First-principles data

Crystal; Symmetry; Case; Functional; Remark; Net moment [μB per atom]
FeCo3Ni2; Cmmm; -; r2SCAN meta-GGA; -; 1.62
Y3TaCo8; R3m; -; DFT-LDA; -; 0.00
Mn2Co3Pt4Ni3; P2/m; +4.5% biaxial strain in the (001) plane; GGA-PBEsol; -; 1.32
ErSeBr; Pmmn; -; PBE0-1/3; not the ground state; 1.00